Calculated properties

| Crystal | System | Theory | Remark | Result |
|---|---|---|---|---|
| decomposition of adsorbed Ni(CH2CHCH2)2 to adsorbed Ni(CH2CHCH2)(CH2CHCH) and adsorbed H on silicon-terminated NiSi2(111) with 15.6 preadsorbed silicon atoms per square nanometer | slab area 1.15 × 10⁻¹⁴ cm² per cell | harmonic transition-state theory on RPBE//rev-vdW-DF2 | the surface itself rearranges; the layer rearranges into a higher form than its reference, and a lower one may exist; may be too fast, as any rise to the separated fragments isn't counted | log10(kf/s⁻¹) at 200 °C 0.4; log10(kf/s⁻¹) at 300 °C 2.6; log10(kf/s⁻¹) at 400 °C 4.2; log10 of the fraction of gas-phase collisions with the surface that lead to reaction at 300 °C -11.4 |
| the product complex of the gas-phase ligand exchange Co(tmeda)Cl2 + Al(C2H5)3 → Co(tmeda)(C2H5)Cl + Al(C2H5)2Cl | quartet; tmeda: tetramethylethylenediamine | PBE0-D3(BJ)//ωB97X-D3(BJ) | not checked against measurements | ΔH(298 K) relative to separated reactants -95.3 kJ/mol |
| gas-phase dissociative electron attachment e⁻ + SnMe2(tBu) → SnMe(tBu) + CH3⁻ | - | CCSD(T)//ωB97X-D3(BJ) | not checked against measurements | thermochemical threshold at 0 K 1.66 eV |
| GaN(10-10), with one NH2 on each top Ga and one H on each top N | O atom (bonded to N and Ga of the surface; accepting an H bond from N) of reacted atomic O (turned into H2NO (with NH2 from the slab, on Ga)), coverage 1.01 per nm² | r2SCAN ΔSCF on r2SCAN+rVV10 geometries | its lab check passed, but had no case like this; other products may be lower | binding energy Eb of the oxygen 1s level with respect to the vacuum level of the surface without adsorbates (calibrated to one measured line) 535.73 eV |
| ZB gallium monoarsenide | nearest-neighbor V_As–Mg_Ga pair, charge +1, spin 1/2, about C3v symmetry, nucleus: As with 4 Ga at 2.44 to 2.47 Å, 6.01 Å from the atom with the most spin, mean of 3 alike | r2SCAN on HSE06 geometries | this charge is never the stable one; not fully relaxed; rough, as it's sensitive to the k-mesh | arsenic-75 quadrupolar coupling constant CQ 14.4 MHz |
| Mg_2 on clean C54 TiSi2(001) | best structure from the search, no reaction with the substrate | r2SCAN+rVV10 | this method missed its lab check; rests on an intact structure that is metastable against reacting with the surface; the thin slab distorts; the surface is metastable, as it has a lower form | Eb/n relative to isolated adatoms (positive = attractive) 0.22 eV; reaction energy for cluster(N) → cluster(N−1) + isolated adatom, all adsorbed 0.43 eV; ΔE per atom relative to bulk metal 0.36 eV; energy released per atom on forming the adsorbed cluster from free gas-phase atoms (positive if exothermic) 1.46 eV |
| alpha-cristobalite SiO2 (101) surface carrying 4.9 × 10¹⁴ single silanols/cm² | band of the rock of CH3 bonded to N (the 4th highest in wavenumber of 4 such; 3 modes per cell) at the reacting site after the step Hf-O-H* + SiH(NMe2)3 → Hf-O-SiH(NMe2)2* + HNMe2 (earlier: HfCl4 binds at O-H and loses Cl as HCl, then H2O replaces the grafted group's Cl with OH, releasing HCl (three times)), computational cell 1.6 nm² in area | r2SCAN+rVV10 | the product may have lower forms | weight of the assigned motion in the band 78 % |
| the reaction MoOCl3* → MoCl3* + O* on Mo(110) precovered with 7.1 CH3 per nm² | 1.12 nm² cell | rev-vdW-DF2 | this method missed its lab check on clean surfaces' barriers; the saddle has no imaginary mode on a rigid slab; the layer rearranges into a higher form than its reference, and a lower one may exist; further bonds break past the saddle | transition-state energy referenced to the vapor-phase reactant -2.23 eV; ΔEa,app (covered − clean), with gas-phase reference states 2.57 eV |
| amorphous InGaO_x (In/Ga = 1/1) | O atom (bonded to 1 In and 2 Ga; 2.89 Å from the defect) at an O vacancy (charge +2; the missing O was bonded to 1 In and 2 Ga; nearest metals Ga at 1.9 Å, Ga at 2.1 Å, In at 2.4 Å, In at 3.4 Å and In at 3.6 Å) | LAK on r2SCAN geometries | such values missed their lab check; a learned potential made the glass | NQCC C_Q for ¹⁷O 4.77 MHz |
| gas-phase protolysis Al(CH3CH(CH3)O)(CH3)2 + CH3C(O)OH → Al(CH3CH(CH3)O)(CH3C(O)O)(CH3) + CH4 | - | ωB97X-D3(BJ) | - | ΔS‡(298 K, 1 bar) relative to separated reactants on the singlet surface -204.6 J/(mol K); ZPVE term in the enthalpy barrier for the singlet channel with respect to infinitely separated reactants -3.9 kJ/mol |
| hexagonal 4H-SiC(0001) with one OH per top-layer Si | ordered monolayer of the aminosilane C15H33NSi (O-H* + R-SiMe2(NMe2) → O-SiMe2R* + HNMe2, R = undec-10-enyl) | rev-vdW-DF2 | this kind of calculation missed its lab check; on the hexagonally stacked one of this polytype's two terraces; at one density or more, the reference surface relaxed to a lower form | packing density with the lowest energy per molecule among 2.04, 2.44 and 3.05 2.04 molecules/nm² |
| m-hafnium(IV) oxide | nearest-neighbor Li_i–V_Hf pair, charge -1, atom: O with 1 O at 1.49 Å, 1 Li at 2.09 Å and 1 Hf at 2.15 Å, 2.1 Å from the defect | HSE06 ΔSCF on r2SCAN geometries | such values missed their lab check | ΔEB(O 1s) relative to the same site in the perfect lattice 1.69 eV; O 1s core-level shift with respect to the site-averaged pristine bulk value 1.43 eV |